crystal & symmetry & functional & bulk modulus [GPa] \\
\hline
Cd2MgSSe2 & No. 44 & PBEsol & 53 \\